First-principles data

[r²SCAN] U₂Fe₃Co (R3̄m): mean imaginary relative permittivity ε″ due to interband transitions in the 800–2500 nm range = 61.1, volume-normalized absorption cross-section of a small spherical particle in water, averaged over λ = 700–1350 nm = 3.1 μm² per μm³, volume-normalized absorption cross-section of a small spherical particle in water, averaged over λ = 400–700 nm = 9.5 μm² per μm³
[r²SCAN] PtZnSn (F-43m): mean imaginary relative permittivity ε″ due to interband transitions in the 800–2500 nm range = 21.7, volume-normalized absorption cross-section of a small spherical particle in water, averaged over λ = 700–1350 nm = 1.6 μm² per μm³, volume-normalized absorption cross-section of a small spherical particle in water, averaged over λ = 400–700 nm = 32.3 μm² per μm³